Simulation summary

β-Ga2O3 (010) surface without adsorbates, surface Ga atom (bonded to 3 O, and to F of the adsorbate; 0.2 Å below the adsorbate-free surface's top heavy atom; one of 2 alike) beside reacted MoF6 (split into F4Mo (on Ga and O) and 2 × F (on Ga)), coverage 0.73 per nm²; r²SCAN ΔSCF on r²SCAN+rVV10 geometries (remark: its lab check passed, but had no case like this; the surface is metastable, as it has a lower form; its calibration, in a metal, may not carry over; other products may be lower); Ga 2p3/2 BE (vs. E_vac of the adsorbate-free surface, one-point calibration to experiment) 1123.36 eV
amorphous InGaZnO4 surface with OH at an areal density of 6.9 nm⁻², Ga atom (in C2H7GaNO; bonded to O and N, and to 2 O of the surface) of the adsorbed product of the step O-Ga(NMe2)2* + H2O → O-Ga(NMe2)(OH)* + HNMe2 (earlier: Ga(NMe2)3 monomer binds at O-H and loses NMe2 as HNMe2), coverage 0.86 per nm²; PBEsol ΔSCF on r²SCAN+rVV10 geometries (remark: its lab check passed, but had no case like this; one small patch, and a learned potential made the glass; the surface is metastable, as it has a lower form; its calibration, in a metal, may not carry over; the product may have lower forms); Ga 2p3/2 BE (vs. E_vac of the adsorbate-free surface, one-point calibration to experiment) 1122.20 eV
clean GaN(10-10) slab, surface Ga atom (bonded to 3 N, and to Cl of the adsorbate; 0.1 Å below the adsorbate-free surface's top heavy atom; one of 2 alike) beside intact adsorbed HfCl4, coverage 1.01 per nm²; HSE06 ΔSCF on r²SCAN+rVV10 geometries (remark: its lab check passed, but had no case like this; its calibration, in a metal, may not carry over); Ga 2p3/2 BE (vs. E_vac of the adsorbate-free surface, one-point calibration to experiment) 1122.57 eV
clean In0.5Ga0.5As(110) slab, surface Ga atom (bonded to 3 As, and to F of the adsorbate; 0.4 Å below the adsorbate-free surface's top heavy atom) beside reacted XeF2 (split into Xe (with no bond to the surface), F (on Ga) and F (on As)), coverage 0.69 per nm²; r²SCAN ΔSCF on r²SCAN+rVV10 geometries (remark: its lab check passed, but had no case like this; the alloy is an ordered stand-in; its calibration, in a metal, may not carry over; other products may be lower); Ga 2p3/2 BE (vs. E_vac of the adsorbate-free surface, one-point calibration to experiment) 1121.66 eV
Ge(100)-(2×1), with one OH and one H on each dimer, and every OH on the same side of the row, Ga atom (in C2H6Ga; bonded to 2 C, and to 2 O of the surface) of the adsorbed product of the step O-H* + GaMe3 → O-GaMe2* + CH4, coverage 0.78 per nm²; r²SCAN ΔSCF on r²SCAN+rVV10 geometries (remark: its lab check passed, but had no case like this; its calibration, in a metal, may not carry over; the product may have lower forms); Ga 2p3/2 BE (vs. E_vac of the adsorbate-free surface, one-point calibration to experiment) 1121.56 eV